Simulation summary

| Formula | Case | Functional | Remark | Transition-state energy relative to that on the clean surface, both referenced to the gas phase [eV] |
|---|---|---|---|---|
| reaction Ir(EtCp)(cod)* → Ir(EtCp)* + cod* on Ir(111) precovered with 5.0 O per nm² | 1.61 nm² cell, cod: 1,5-cyclooctadiene | optB88-vdW//rev-vdW-DF2 | the same calculation in rev-vdW-DF2 missed its lab check on clean surfaces' barriers; the barrier may be too high, as the path starts above the reactants' lowest state; DFT didn't follow the whole path; the clean surface's value is doubtful | -0.18 |
| MoO2F2* dissociation to MoOF2* + O* on B/Mo(110) with 23.2 B atoms/nm² | 1.12 nm² cell | RPBE//rev-vdW-DF2 | the clean surface was searched harder than the layer | 2.23 |
| the reaction CoCp(CO)2* → Co(cyclo[CCHCHCHCH])(CO)2* + H* on Si-terminated CoSi2(111) precovered with 16.1 Si per nm² | 1.49 nm² cell | RPBE//rev-vdW-DF2 | the barrier may be too high, as the path starts above the reactants' lowest state; the barrier may be too low, as DFT didn't follow the whole path; it binds differently on the clean surface | 0.26 |
| the reaction Ru(PhEt)(chd)* + O* → Ru(cyclo[CH2CHCHCHCHCH])(PhEt)* + OH* on Ru(0001) precovered with 5.0 O per nm² | 1.59 nm² cell, PhEt: ethylbenzene, chd: 1,3-cyclohexadiene | r²SCAN+rVV10//rev-vdW-DF2 | the same calculation in rev-vdW-DF2 missed its lab check on clean surfaces' barriers; the clean surface's cell may differ in width | 0.81 |
| RhCl(CO)* → RhCl* + CO* on Rh(111) precovered with 7.9 O atoms/nm² | 1.01 nm² cell | optB88-vdW//rev-vdW-DF2 | the same calculation in rev-vdW-DF2 missed its lab check on clean surfaces' barriers; the barrier may be too high, as the path starts above the reactants' lowest state; the layer rearranges into a higher form than its reference, and a lower one may exist; the search may have missed a lower arrangement of the layer | 2.17 |
| NH2(a) → NH(a) + H(a) on Si-terminated t-MoSi2(112) predosed to a coverage of 9.7 N atoms/nm² | 1.24 nm² cell | rev-vdW-DF2 | this method missed its lab check on clean surfaces' barriers; the layer has a lower arrangement that the search missed; the barrier may be too high, as the path starts above the reactants' lowest state; the surface itself rearranges; may include a further rebuilding of the surface; the barrier may be too low, as DFT didn't follow the whole path | -0.19 |
| reaction Ni(Me-amd)2* → Ni(Me-amd)* + Me-amd* on Al/Ni-terminated NiAl(110) precovered with 4.9 CN per nm² | 1.64 nm² cell, Me-amd: N,N'-dimethylacetamidinate | r²SCAN+rVV10//rev-vdW-DF2 | the same calculation in rev-vdW-DF2 missed its lab check on clean surfaces' barriers; the saddle has no imaginary mode on a rigid slab; the barrier may be too low, as DFT didn't follow the whole path; it binds differently on the clean surface; the clean surface's cell may differ in width | 0.38 |
| the reaction HBr* → Br* + H* on Si-terminated C54-TiSi2(111) precovered with 8.8 Br per nm² | 1.36 nm² cell | rev-vdW-DF2 | this method missed its lab check on clean surfaces' barriers; the layer has a lower arrangement that the search missed; the surface itself rearranges; the layer rearranges into a higher form than its reference, and a lower one may exist; the search may have missed a lower arrangement of the layer; may include a further rebuilding of the surface; the layer is metastable; the clean surface's value is doubtful | 0.90 |